Cs2Li5Zn2Cl11 (R3), compare: mixture by PBE against the same mixture → ΔE_PBE vs. competing-phase mixture 14 meV atom⁻¹
Cs2AuF5 (P4/mmm) by r2SCAN+rVV10 → mass per unit volume 5.28 g cm⁻³, signed distance to the hull of all other phases (positive above) 53 meV atom⁻¹, cohesive energy (E_coh) 3.40 eV atom⁻¹
Gd2Mn2I (P-6m2) by r2SCAN+rVV10 → mass per unit volume 7.32 g cm⁻³, cohesive energy (E_coh) 3.82 eV atom⁻¹, total DOS at the Fermi energy 0.711 per eV per atom
Li2MgGeS4 (Pc) by r2SCAN → volume 21.0 Å^3/atom
Ba2MnO4F2·H2O (P-42_1m) by r2SCAN+U → volume 14.7 Å^3/atom
Y2MnFeO6 (P2_1/c) by r2SCAN+U → signed distance to the hull of all other phases (positive above) 20 meV atom⁻¹
ordered Cs0.5Na0.5AsO3 (P1) by r2SCAN → mass per unit volume 3.55 g cm⁻³, cohesive energy (E_coh) 4.08 eV atom⁻¹
Co3Mn7O16 (Pm) by r2SCAN+U → E_f -1.77 eV atom⁻¹
CdMn3O4 (R-3m) by r2SCAN+U → volume 11.5 Å^3/atom
RbMnSe2 (I-4m2) by PBE → maximum magnetic moment on an individual atom 3.64 μ_B, saturation magnetisation μ_0M_s 0.41 T, magnitude of the spin polarization at the Fermi level 100 %, energy advantage of parallel spin alignment over the best alternative arrangement 30 meV per magnetic atom
CsN3 (C2/m) by r2SCAN+rVV10 → E_f -0.24 eV atom⁻¹; vs experiment: CsN3 (I4/mcm): formation enthalpy -9.92 kJ/mol
ZrReTc (Imma) by r2SCAN → magnetic moment per atom 0.00 μB per atom